First-principles data

* (110)-oriented NbWMo surface (I4mm, #107), t_film = 11.2 Å: DFT-r2SCAN surface energy 2.99 J/m²